Calculated properties

slab model of the orthorhombic Pca21 ZrO2 (110) surface (free-standing, 8 cation layers), polar direction c, at the film's own equilibrium in-plane lattice, areas of the bulk-truncated cell, no surface passivation
functional: HSE06 on r2SCAN+rVV10 geometries
remark: not checked against measurements; the k-mesh can miss a band edge
electron affinity measured from the bulk E_C to the mean of the two surface vacuum levels: 1.35 eV

Hf0.5Zr0.5O2:Ce (Pca2₁, Ce on 12.5% of cation sites), (111) film, equibiaxial strain -2%, one SQS realization, cell contents Hf14Zr14Ce4O64
functional: r2SCAN+rVV10
mean Born dynamical charge of Ce: 5.56 e
mean Born dynamical charge of Hf: 5.31 e
mean Born dynamical charge of Zr: 5.40 e
mean Born dynamical charge of O: -2.69 e

the aqueous cleavage of the Si-Si bond of SiH2(OH)-SiH(SiH3)2 (a cluster model of silicon) by HF, 3 further explicit waters, etchant at 1 mol/L, associative path
functional: LC-ωPBE-D3(BJ)/SMD//B3LYP-D4
remark: this method missed its lab check
free energy of the pre-reaction complex with respect to the isolated reactants at 25 °C: 19.9 kJ/mol
Gibbs free energy of the first transition state (Si-F bond formation and H transfer) relative to the separated reactants at 25 °C: 58.6 kJ/mol
ΔG of the first intermediate (adduct) vs. separated reactants at 25 °C: 51.6 kJ/mol
Gibbs energy change from the separated reactants to transition state 2 (Si–Si bond scission) at 25 °C: 88.8 kJ/mol
free energy of intermediate 2, with the bond cleaved and a new group on the centre, relative to the isolated reactants at 25 °C: 73.0 kJ/mol
Gibbs free energy change at 25 °C from the separated reactants to the third transition state (3 H transfers): 76.9 kJ/mol

a single C adatom on bare TiC(100)
functional: r2SCAN+rVV10
nearest-neighbor C distance at the saddle point of the minimum-barrier hop: 1.38 Å
transition-state height above the clean surface's topmost atom, for the lowest-barrier hop: 1.01 Å
atoms-in-molecules (AIM) charge at the saddle point of the minimum-barrier hop: -0.58 e
abs(m_s) of the adatom from Hirshfeld partitioning, saddle point of the lowest-barrier hop: 0.00 μB

zinc-blende BP (F-43m), interstitial C
functional: DD-RSH-CAM
remark: a lower state may be missing; unreliable, as a larger cell changes the relaxation energy greatly; this method missed its lab check on levels
mean phonon energy ħω for hole capture at q = 0: 68 meV

reaction Cu(C2H5)* + H* → Cu* + C2H6* on Al-terminated θ-CuAl2(001)
functional: harmonic transition-state theory on r2SCAN+rVV10//rev-vdW-DF2
remark: the same calculation in rev-vdW-DF2 missed its lab check on barriers; the surface itself rearranges
300 °C reverse rate constant per site at unit coverages, log10(k/s⁻¹): 3.0

gas-phase reaction AlH3(NH3) → AlH3 + NH3
functional: ωB97M-V//PBE0-D3(BJ)
remark: this method missed its lab check
ΔH_diss(298 K) of the bond: 112.7 kJ/mol
G(products) − G(reactants) at 298 K and 1 bar: 74 kJ/mol
G(products) − G(reactants) at 500 K and 1 bar: 48 kJ/mol
G(products) − G(reactants) at 700 K and 1 bar: 22 kJ/mol

amorphous HfO2 with 6.7 OH per nm², Mo atom (in ClMoO2; bonded to 2 O and Cl, and to 2 O of the surface) of the adsorbed product of the step O-H* + MoO2Cl2 → O-MoO2Cl* + HCl, coverage 0.84 per nm²
functional: r2SCAN+rVV10
remark: one small patch, and a learned potential made the glass; the product may have lower forms
d_min(Mo–O): 1.68 Å
longest Mo–O bond: 1.79 Å
bond length d(Mo-Cl): 2.45 Å
shortest Mo–O_surf bond distance: 1.79 Å
longest adsorbate–surface Mo–O bond: 2.12 Å
z coordinate relative to the highest non-hydrogen atom of the slab without adsorbate: 0.0 Å

alpha-Al2O3 (R-3c), Ru atom occupying an Al lattice site (RuAl), spin state with total moment 1 μB for defect charge -4 and 0 μB for defect charge -5
functional: DD-r2SCAN
remark: one charge is never the lowest (negative U); an unsure charge correction; such values missed their lab check
emission linewidth at 0 K for hole capture by the -5 charge state: 0.69 eV

otherwise hydrogen-covered silicon (001)-(2×1) surface, reaction BH3(g) → BH2* + H* (dissociative adsorption; BH2 goes to the Ge atom and H to the Si atom) at the two atoms of one dimer (bare Si and bare Ge), lateral cell area of 2.36 nm²
functional: HSE06-D3(BJ)//r2SCAN+rVV10
remark: r2SCAN+rVV10 missed its lab check on barriers
E_a (relative to the adsorbed state): 0.07 eV
transition-state energy relative to the separated reactants: -1.91 eV

free pair of neutral helium and osmium atoms, lowest-lying state found, taken as positive with the positive pole at Os
functional: scalar-relativistic r2SCAN
electric dipole moment at an internuclear distance of 1.4 Å: -0.65 D
electric dipole moment at an internuclear distance of 1.5 Å: -1.04 D
electric dipole moment at an internuclear distance of 1.6 Å: -1.39 D
electric dipole moment at an internuclear distance of 1.8 Å: -1.75 D
electric dipole moment at an internuclear distance of 2 Å: -1.37 D
electric dipole moment at an internuclear distance of 2.2 Å: -1.03 D

non-polar orthorhombic (Pbcn) HfO2 with Al on 12.5% of the cation sites and Nb on 12.5% of the cation sites, stress-free, one quasi-random Hf24Al4Nb4O64 cell
functional: r2SCAN+rVV10
remark: not checked against measurements
min(a_pc, b_pc, c_pc): 4.833 Å
intermediate axis length of the pseudocubic unit cell: 5.116 Å
longest pseudocubic axis: 5.645 Å